First-principles data

## Nb2TiVO8 (Cmm2)
DFT-PBE results
remark: doubtful: it includes the strain energy of another functional's geometry
formation enthalpy: -2.57 eV per atom

## B13Ge2 (R-3m)
DFT (r2SCAN) results
formation enthalpy: 0.34 eV per atom